Simulation summary

Compound; Symmetry; Functional; Result
F5 O2 Y3; Pnma; r2SCAN meta-GGA; "⟨q_Bader⟩(Y) 2.33 e; ⟨q_Bader⟩(O) -1.42 e; ⟨q_Bader⟩(F) -0.83 e"
Ca1 O6 Pt1 Sb1; P3̄1c; r2SCAN meta-GGA; "⟨q_Bader⟩(Ca) 1.67 e; ⟨q_Bader⟩(Pt) 1.81 e; ⟨q_Bader⟩(Sb) 3.00 e; ⟨q_Bader⟩(O) -1.08 e"
C2H11N2O4P; P21/c; r²SCAN+rVV10; "⟨q_Bader⟩(C) 0.32 e; ⟨q_Bader⟩(H) 0.37 e; ⟨q_Bader⟩(P) 3.86 e; ⟨q_Bader⟩(O) -1.53 e; ⟨q_Bader⟩(N) -1.21 e"
C₂₄H₂₄N₁₀O₈Zn; P1̄; r²SCAN+rVV10; "⟨q_Bader⟩(Zn) 1.39 e; ⟨q_Bader⟩(C) 0.29 e; ⟨q_Bader⟩(O) -0.75 e; ⟨q_Bader⟩(N) -0.68 e; ⟨q_Bader⟩(H) 0.19 e"
Ta3S4; C2/m; r2SCAN meta-GGA; "⟨q_Bader⟩(Ta) 1.52 e; ⟨q_Bader⟩(S) -1.14 e"
La2Sb5; P21/m; r²SCAN+rVV10; "⟨q_Bader⟩(La) 1.52 e; ⟨q_Bader⟩(Sb) -0.61 e"
LaNiCu₂Al₄ intermetallic; R3̄m; r2SCAN meta-GGA; "⟨q_Bader⟩(La) 1.28 e; ⟨q_Bader⟩(Ni) -2.13 e; ⟨q_Bader⟩(Cu) -1.69 e; ⟨q_Bader⟩(Al) 1.06 e"
Cs3Sb2Br9; P-3m1; r²SCAN+rVV10; "⟨q_Bader⟩(Cs) 0.87 e; ⟨q_Bader⟩(Sb) 1.40 e; ⟨q_Bader⟩(Br) -0.60 e"
SrAl4Te7; Pmn21; r²SCAN+rVV10; "⟨q_Bader⟩(Sr) 1.56 e; ⟨q_Bader⟩(Al) 1.99 e; ⟨q_Bader⟩(Te) -1.36 e"
HfTi₈ intermetallic; I4/mmm; r2SCAN meta-GGA; "⟨q_Bader⟩(Hf) -0.88 e; ⟨q_Bader⟩(Ti) 0.12 e"
calcium yttrium nickel phosphide CaYNi₂P₂; P3̄m1; r2SCAN meta-GGA; "⟨q_Bader⟩(Ca) 1.41 e; ⟨q_Bader⟩(Y) 1.79 e; ⟨q_Bader⟩(Ni) -0.37 e; ⟨q_Bader⟩(P) -1.23 e"
PdPtCuIn intermetallic; F4̄3m; r2SCAN meta-GGA; "⟨q_Bader⟩(Pd) -0.34 e; ⟨q_Bader⟩(Pt) -0.83 e; ⟨q_Bader⟩(Cu) 0.28 e; ⟨q_Bader⟩(In) 0.89 e"
LaNiIrSn2; P4/nmm; r2SCAN meta-GGA; "⟨q_Bader⟩(La) 1.57 e; ⟨q_Bader⟩(Ni) -0.71 e; ⟨q_Bader⟩(Ir) -1.07 e; ⟨q_Bader⟩(Sn) 0.10 e"
BaRhIn₆ intermetallic; P4/mmm; r2SCAN meta-GGA; "⟨q_Bader⟩(Ba) 1.21 e; ⟨q_Bader⟩(Rh) -0.97 e; ⟨q_Bader⟩(In) -0.04 e"
Sr2MnSnO6; Fm-3m; r²SCAN+U; "⟨q_Bader⟩(Sr) 1.63 e; ⟨q_Bader⟩(Mn) 2.06 e; ⟨q_Bader⟩(Sn) 2.61 e; ⟨q_Bader⟩(O) -1.32 e"
rubidium potassium thallium fluoride Rb₂KTlF₆; P2₁/c; r2SCAN meta-GGA; "⟨q_Bader⟩(Rb) 0.91 e; ⟨q_Bader⟩(K) 0.89 e; ⟨q_Bader⟩(Tl) 1.91 e; ⟨q_Bader⟩(F) -0.77 e"
Sr₅In₅Sn intermetallic; P6̄m2; r2SCAN meta-GGA; "⟨q_Bader⟩(Sr) 1.28 e; ⟨q_Bader⟩(In) -0.81 e; ⟨q_Bader⟩(Sn) -2.33 e"
C₈H₅MnO₃; P2₁/c; r²SCAN+rVV10; "⟨q_Bader⟩(Mn) 1.04 e; ⟨q_Bader⟩(H) 0.11 e; ⟨q_Bader⟩(C) 0.26 e; ⟨q_Bader⟩(O) -1.22 e"
Ni2AuAl; P4/mmm; r2SCAN meta-GGA; "⟨q_Bader⟩(Ni) -0.29 e; ⟨q_Bader⟩(Au) -1.33 e; ⟨q_Bader⟩(Al) 1.91 e"
Li6CuB4O10; P-1; r²SCAN+U; "⟨q_Bader⟩(Li) 0.90 e; ⟨q_Bader⟩(Cu) 1.22 e; ⟨q_Bader⟩(B) 2.41 e; ⟨q_Bader⟩(O) -1.63 e"
C1 Ge1 V3; Cmcm; r2SCAN meta-GGA; "⟨q_Bader⟩(V) 1.05 e; ⟨q_Bader⟩(Ge) -1.29 e; ⟨q_Bader⟩(C) -1.85 e"
Y4Rh9Ge5; R-3m; r2SCAN meta-GGA; "⟨q_Bader⟩(Y) 1.74 e; ⟨q_Bader⟩(Rh) -0.83 e; ⟨q_Bader⟩(Ge) 0.10 e"
calcium ruthenium oxide Ca₂Ru₇O₁₈; P1̄; r2SCAN meta-GGA; "⟨q_Bader⟩(Ca) 1.68 e; ⟨q_Bader⟩(Ru) 2.01 e; ⟨q_Bader⟩(O) -0.97 e"
YPSe3S; P-1; r²SCAN+rVV10; "⟨q_Bader⟩(Y) 1.98 e; ⟨q_Bader⟩(P) 0.74 e; ⟨q_Bader⟩(Se) -0.60 e; ⟨q_Bader⟩(S) -0.91 e"
sodium lithium neptunium chloride Na₂LiNpCl₈; P2/m; r²SCAN+U; "⟨q_Bader⟩(Na) 0.89 e; ⟨q_Bader⟩(Li) 0.92 e; ⟨q_Bader⟩(Np) 2.42 e; ⟨q_Bader⟩(Cl) -0.64 e"
manganese cobalt antimonide Mn₅Co₆Sb; Immm; r2SCAN meta-GGA; "⟨q_Bader⟩(Mn) 0.51 e; ⟨q_Bader⟩(Co) -0.43 e; ⟨q_Bader⟩(Sb) 0.02 e"
C₁₀H₁₀Br₄MnN₂; C2/c; r²SCAN+rVV10; "⟨q_Bader⟩(N) -1.36 e; ⟨q_Bader⟩(H) 0.22 e; ⟨q_Bader⟩(Mn) 1.34 e; ⟨q_Bader⟩(C) 0.20 e; ⟨q_Bader⟩(Br) -0.72 e"
Mn4Fe2P3; Amm2; r2SCAN meta-GGA; "⟨q_Bader⟩(Mn) 0.61 e; ⟨q_Bader⟩(Fe) 0.54 e; ⟨q_Bader⟩(P) -1.17 e"
calcium iron phosphide CaFe₅P₃; Cmcm; r2SCAN meta-GGA; "⟨q_Bader⟩(Ca) 1.42 e; ⟨q_Bader⟩(Fe) 0.37 e; ⟨q_Bader⟩(P) -1.09 e"
lanthanum palladium gallium antimonide La₂Pd₄GaSb₃; P4̄m2; r2SCAN meta-GGA; "⟨q_Bader⟩(La) 1.60 e; ⟨q_Bader⟩(Pd) -0.75 e; ⟨q_Bader⟩(Ga) 0.18 e; ⟨q_Bader⟩(Sb) -0.12 e"
Cd1 I1 Ni1 O6; P3̄1c; r2SCAN meta-GGA; "⟨q_Bader⟩(Cd) 1.47 e; ⟨q_Bader⟩(Ni) 1.48 e; ⟨q_Bader⟩(I) 3.59 e; ⟨q_Bader⟩(O) -1.09 e"
C₂₇H₂₇NO₄; P1; r²SCAN+rVV10; "⟨q_Bader⟩(C) 0.14 e; ⟨q_Bader⟩(H) 0.08 e; ⟨q_Bader⟩(O) -1.20 e; ⟨q_Bader⟩(N) -1.28 e"